Calculated properties

Calculations on an O atom (neighbours Zn at 1.98 Å (which has 4 O), In at 2.10 Å (4 O), Zn at 2.11 Å (4 O), In at 2.17 Å (5 O); 2.49 Å from the defect) at an O vacancy (charge +2; the missing O was bonded to 1 In, 1 Ga and 1 Zn; nearest metals Ga at 2.1 Å, In at 2.5 Å, Zn at 2.5 Å, In at 3.3 Å and Ga at 3.4 Å) in amorphous InGaZnO4 of low density (4.75 g/cm³) with DFT-r2SCAN (remark: not checked against measurements; a learned potential made the glass; without the cell's charged background, about 0.2 eV higher per unit of positive charge; with the core hole its sign may differ) yield an initial-state O 1s core-level shift (CLS) from the mean O binding energy in the defect-free film of 0.69 eV and a ΔE_B(O 1s, initial state) with respect to the same site in the defect-free cell of 0.88 eV.
With DFT-r2SCAN, we obtain for an O atom (bonded to 2 In, 1 Ga and 1 Zn; 3.48 Å from the defect) at interstitial H (charge -1; as H on metal; nearest metals Ga at 1.6 Å, In at 1.9 Å, Ga at 2.7 Å, Zn at 3.1 Å and Ga at 3.2 Å) in amorphous 2:2:1 indium-gallium-zinc oxide (remark: not checked against measurements; a learned potential made the glass; usually not the lowest form at this charge; without the cell's charged background, about 0.2 eV higher per unit of positive charge; with the core hole its sign may differ) an initial-state O 1s core-level shift (CLS) from the mean O binding energy in the defect-free film of 0.14 eV and a ΔE_B(O 1s, initial state) with respect to the same site in the defect-free cell of -0.07 eV.
With DFT-r2SCAN, we obtain for an O atom (neighbours Ga at 1.91 Å (which has 4 O), In at 2.18 Å (5 O), In at 2.29 Å (6 O), In at 2.36 Å (6 O); 3.76 Å from the defect) at an O vacancy (charge +2; the missing O was bonded to 2 In and 2 Ga; nearest metals In at 2.2 Å, Ga at 2.4 Å, In at 2.5 Å, Ga at 2.6 Å and Ga at 3.4 Å) in amorphous In-Ga-O with In:Ga = 3:1 (remark: not checked against measurements; a learned potential made the glass; includes a lasting rearrangement of the glass; without the cell's charged background, about 0.2 eV higher per unit of positive charge; with the core hole its sign may differ) an initial-state O 1s core-level shift (CLS) from the mean O binding energy in the defect-free film of 0.70 eV and a ΔE_B(O 1s, initial state) with respect to the same site in the defect-free cell of 0.93 eV.
Calculations on an O atom (bonded to 2 In and 2 Ga; 3.66 Å from the defect) at an O vacancy (charge +2; the missing O was bonded to 3 Ga; nearest metals Ga at 2.0 Å, Ga at 2.1 Å, Ga at 2.5 Å, In at 3.0 Å and Ga at 3.3 Å) in amorphous In-Ga-O with In:Ga = 1:5 with DFT-r2SCAN (remark: not checked against measurements; a learned potential made the glass; without the cell's charged background, about 0.2 eV higher per unit of positive charge; with the core hole its sign may differ) yield an initial-state O 1s core-level shift (CLS) from the mean O binding energy in the defect-free film of 0.06 eV and a ΔE_B(O 1s, initial state) with respect to the same site in the defect-free cell of -0.02 eV.
With DFT-r2SCAN, we obtain for an O atom (bonded to 1 In and 3 Zn; 2.75 Å from the defect) at an O vacancy holding two H (charge 0; as two H on metals; the missing O was bonded to 2 In and 2 Zn; nearest metals Zn at 1.9 Å, In at 2.1 Å, In at 2.2 Å, Zn at 3.0 Å and Zn at 3.3 Å) in amorphous In-Zn oxide (In:Zn = 1:2) (remark: not checked against measurements; a learned potential made the glass; with the core hole its sign may differ) an initial-state O 1s core-level shift (CLS) from the mean O binding energy in the defect-free film of 0.28 eV and a ΔE_B(O 1s, initial state) with respect to the same site in the defect-free cell of 0.20 eV.
Calculations on an O atom (bonded to 4 Zn; 3.62 Å from the defect) at interstitial H (charge +1; as a hydroxyl; nearest metals Zn at 2.5 Å, Zn at 2.5 Å, Zn at 2.6 Å, Zn at 2.6 Å and Zn at 2.6 Å) in amorphous In-Zn-O with In:Zn = 1:3 with DFT-r2SCAN (remark: not checked against measurements; a learned potential made the glass; includes a lasting rearrangement of the glass; without the cell's charged background, about 0.2 eV higher per unit of positive charge; with the core hole its sign may differ) yield an initial-state O 1s core-level shift (CLS) from the mean O binding energy in the defect-free film of -0.20 eV and a ΔE_B(O 1s, initial state) with respect to the same site in the defect-free cell of 0.08 eV.
Calculations on an O atom (neighbours Zn at 1.94 Å (which has 4 O), Zn at 1.95 Å (4 O), Zn at 2.01 Å (4 O), Zn at 2.02 Å (3 O); 2.6 Å from the defect) at an O vacancy (charge 0; the missing O was bonded to 1 In and 3 Zn; nearest metals Zn at 1.5 Å, Zn at 1.7 Å, In at 1.9 Å, Zn at 2.5 Å and Zn at 3.6 Å) in amorphous In-Ga-Zn oxide (In:Ga:Zn = 1:1:4) with DFT-r2SCAN (remark: not checked against measurements; a learned potential made the glass; with the core hole its sign may differ) yield an initial-state O 1s core-level shift (CLS) from the mean O binding energy in the defect-free film of -0.04 eV and a ΔE_B(O 1s, initial state) with respect to the same site in the defect-free cell of 0.38 eV.
With DFT-r2SCAN, we obtain for an O atom (bonded to 1 In, 1 Ga and 1 Zn; 3.56 Å from the defect) at an O vacancy holding one H (charge -1; as H on metal; the missing O was bonded to 2 Ga and 1 Zn; nearest metals In at 1.8 Å, Zn at 2.1 Å, Ga at 2.7 Å, In at 3.0 Å and Ga at 3.1 Å) in amorphous 1:1:2 indium-gallium-zinc oxide (remark: not checked against measurements; a learned potential made the glass; it may ionize in a larger cell; metals trap two of the electrons, and in HSE06 such forms are almost never as stable as charge +1; without the cell's charged background, about 0.2 eV higher per unit of positive charge; with the core hole its sign may differ) an initial-state O 1s core-level shift (CLS) from the mean O binding energy in the defect-free film of -0.38 eV and a ΔE_B(O 1s, initial state) with respect to the same site in the defect-free cell of 0.07 eV.
Calculations on an O atom (bonded to 1 Ga and 2 Zn; 3.77 Å from the defect) at interstitial H (charge +1; as a hydroxyl; nearest metals In at 2.6 Å, In at 2.7 Å, Zn at 2.9 Å, In at 3.2 Å and In at 3.3 Å) in amorphous In-Ga-Zn oxide (In:Ga:Zn = 4:2:3) with DFT-r2SCAN (remark: not checked against measurements; a learned potential made the glass; without the cell's charged background, about 0.2 eV higher per unit of positive charge; with the core hole its sign may differ) yield an initial-state O 1s core-level shift (CLS) from the mean O binding energy in the defect-free film of -0.15 eV and a ΔE_B(O 1s, initial state) with respect to the same site in the defect-free cell of 0.26 eV.
With DFT-r2SCAN, we obtain for an O atom (bonded to 2 In and 1 Ga; 3.20 Å from the defect) at an O vacancy (charge 0; the missing O was bonded to 1 In and 3 Ga; nearest metals In at 1.5 Å, Ga at 1.6 Å, Ga at 2.7 Å, Ga at 2.7 Å and Ga at 3.1 Å) in amorphous In-Ga-O with In:Ga = 1:1 (remark: not checked against measurements; a learned potential made the glass; includes a lasting rearrangement of the glass; with the core hole its sign may differ) an initial-state O 1s core-level shift (CLS) from the mean O binding energy in the defect-free film of 0.30 eV and a ΔE_B(O 1s, initial state) with respect to the same site in the defect-free cell of 0.15 eV.
Calculations on an O atom (bonded to 2 In, 1 Ga and 1 Zn; 2.59 Å from the defect) at interstitial H (charge -1; as H on metal; nearest metals In at 1.9 Å, In at 2.0 Å, Ga at 2.8 Å, Ga at 3.0 Å and In at 3.1 Å) in amorphous In-Ga-Zn oxide (In:Ga:Zn = 10:1:1) with DFT-r2SCAN (remark: not checked against measurements; a learned potential made the glass; usually not the lowest form at this charge; without the cell's charged background, about 0.2 eV higher per unit of positive charge; with the core hole its sign may differ) yield an initial-state O 1s core-level shift (CLS) from the mean O binding energy in the defect-free film of -0.09 eV and a ΔE_B(O 1s, initial state) with respect to the same site in the defect-free cell of -0.03 eV.
With DFT-r2SCAN, we obtain for an O atom (bonded to 3 In; 2.65 Å from the defect) at interstitial H (charge -1; as a hydroxyl; nearest metals Ga at 2.3 Å, Zn at 2.5 Å, In at 2.7 Å, In at 2.8 Å and Zn at 2.8 Å) in amorphous In-Ga-Zn oxide (In:Ga:Zn = 2:1:1) (remark: not checked against measurements; a learned potential made the glass; it may ionize in a larger cell; metals trap two of the electrons, and in HSE06 such forms are almost never as stable as charge +1; includes a lasting rearrangement of the glass; without the cell's charged background, about 0.2 eV higher per unit of positive charge; with the core hole its sign may differ) an initial-state O 1s core-level shift (CLS) from the mean O binding energy in the defect-free film of -0.31 eV and a ΔE_B(O 1s, initial state) with respect to the same site in the defect-free cell of 0.15 eV.
With DFT-r2SCAN, we obtain for an O atom (bonded to 3 Ga; 2.93 Å from the defect) at interstitial H (charge +1; as a hydroxyl; nearest metals Ga at 2.4 Å, In at 2.6 Å, In at 2.7 Å, In at 2.9 Å and In at 3.0 Å) in amorphous 1:2:1 indium-gallium-zinc oxide (remark: not checked against measurements; a learned potential made the glass; without the cell's charged background, about 0.2 eV higher per unit of positive charge; with the core hole its sign may differ) an initial-state O 1s core-level shift (CLS) from the mean O binding energy in the defect-free film of 0.40 eV and a ΔE_B(O 1s, initial state) with respect to the same site in the defect-free cell of 0.38 eV.
Calculations on an O atom (neighbours Ga at 1.95 Å (which has 4 O), In at 2.15 Å (5 O), In at 2.18 Å (5 O), In at 2.25 Å (6 O)) in amorphous 3:1:1 indium-gallium-zinc oxide (undefected host, quenched structure no. 4) with DFT-r2SCAN (remark: not checked against measurements; a learned potential made the glass) yield an initial-state O 1s core-level shift (CLS) from the mean O binding energy in the defect-free film of 0.78 eV.
With DFT-r2SCAN, we obtain for an O atom (bonded to 1 In and 2 Zn; to 2 In and 2 Zn without the defect; 3.15 Å from the defect) at an O vacancy (charge 0; the missing O was bonded to 1 In, 1 Ga and 2 Zn; nearest metals Zn at 1.7 Å, In at 1.7 Å, Ga at 2.0 Å, Zn at 2.4 Å and Zn at 3.5 Å) in amorphous 2:1:3 indium-gallium-zinc oxide (remark: not checked against measurements; a learned potential made the glass; it may ionize in a larger cell; includes a lasting rearrangement of the glass; with the core hole its sign may differ) an initial-state O 1s core-level shift (CLS) from the mean O binding energy in the defect-free film of -0.65 eV and a ΔE_B(O 1s, initial state) with respect to the same site in the defect-free cell of -0.50 eV.
With DFT-r2SCAN, we obtain for an O atom (bonded to 2 In and 1 Ga; 3.23 Å from the defect) at interstitial H (charge +1; as a hydroxyl; nearest metals Ga at 2.5 Å, Zn at 2.5 Å, In at 3.0 Å, Ga at 3.4 Å and In at 3.4 Å) in amorphous In-Ga-Zn oxide (In:Ga:Zn = 1:4:1) (remark: not checked against measurements; a learned potential made the glass; without the cell's charged background, about 0.2 eV higher per unit of positive charge; with the core hole its sign may differ) an initial-state O 1s core-level shift (CLS) from the mean O binding energy in the defect-free film of 0.19 eV and a ΔE_B(O 1s, initial state) with respect to the same site in the defect-free cell of 0.11 eV.